Computed values

* Cs6OBr4 (R-3c, no. 167), (10-10) in-plane biaxial strain of -2.25%: PET-OMAD-S (machine-learned potential) energy relative to the unstrained cell 3.197 meV/atom, mean in-plane stress, positive in tension -0.558 GPa
* CdZnAl4O8 (F-43m, no. 216), +3% uniaxial strain parallel to [110]: PBE density 4.688 g/cm³, mean distance to the nearest neighbour 1.947 Å, shortest distance from O to its first shell of neighbours 1.914 Å, longest distance from O to its first shell of neighbours 2.108 Å, mean transverse strain -0.896 %
* theta-Al2O3 (C2/m), +3% biaxial strain in the (001) plane, other dimensions held: rigid-ion Morse (force field) energy relative to the unstrained cell 22.83 meV/atom, mean in-plane stress, positive in tension 13.00 GPa
* Ca2TiVO6 (P4/mmm, no. 123), with the lattice vectors of Sr2TiVO6: LDA+U net moment 0.1 μB per atom
* α-Ti (P63/mmc, no. 194): LDA (remark: without LO-TO splitting) top optical phonon 210 cm⁻¹
* BaPd2As2 (P4/mmm): MACE-MPA-0 (machine-learned potential) (remark: doubtful: it relaxed to a cell whose proportions differ from the given one's by over 8%) volume 23 Å³ per atom
* Y3InC (Pm-3m, no. 221), under biaxial strain of +2.4% in the (110) plane, other dimensions fixed: PBEsol (remark: without LO-TO splitting) top optical phonon 316 cm⁻¹
* Ga (Cmce, no. 64), +2% uniaxial strain parallel to [010]: PBEsol density of states within about 0.2 eV of the Fermi level 0.209 states/eV per atom, mean Fermi velocity 8.039 10⁵ m/s, energy relative to the unstrained cell 2.670 meV/atom, uniaxial stress, positive in tension 2.210 GPa